| Compound | Space group | Theory | Result |
|---|---|---|---|
| Ag2MnSnS4 | Pmn21 | r2SCAN | shear modulus of elasticity 14 GPa; elastic modulus 40 GPa |
| Ca2CdP2 | Cmc21, orthorhombic | r2SCAN | ΔHf -1.1 eV atom⁻¹ |
| chalcopyrite MgGeAs2 | - | the relaxation of a second structure type (r2SCAN) | DFT Eg(α-NaFeO2 type) − Eg(original phase) -1.22 eV; relative volume change on going to the α-NaFeO2-type phase -19.2 % |
| CuTiF6 | P-1, triclinic | r2SCAN+U+rVV10 | atomic volume 12 Å^3/atom |